First-principles data

| Crystal | Symmetry | Functional | Remark | Density of states within about 0.2 eV of the Fermi level [states/eV per atom] |
|---|---|---|---|---|
| WC-type zirconium monotelluride | - | PBEsol | doubtful | 0.165 |
| monoclinic PtSSe | #12 | LDA | doubtful | 0.140 |